First-principles data

| Crystal | Space group | Functional | Remark | Result |
|---|---|---|---|---|
| Hf3Sc | P63/mmc | r²SCAN | - | calculated bandgap 0.0 eV |
| I4/mmm VNi3(001) on P42/mmc PtS(101) | - | r2SCAN+rVV10 | - | shortest nearest-neighbor distance across the interface 2.11 Å; interface dipole (ID) -0.561 eV |
| cubic AlAs (110)/monoclinic XeF4 (10-2) interface | - | r2SCAN+rVV10 with HSE06 band edges | - | Ev(AlAs) - Ev(XeF4) 0.200 eV; Ec(AlAs) - Ec(XeF4) -2.47 eV |
| Fm-3m Pd(111) on R-3 ZnSnF6(01-12) | - | r2SCAN+rVV10 | this method failed a lab check: work of separation | work of separation per unit area 0.404 J/m² |